First-principles data

Task: estimate the DFT-r2SCAN result for tetragonal Fe$_{2}$BiO (I4$_{1}$/amd).
Answer: volume 17.7 Å³/atom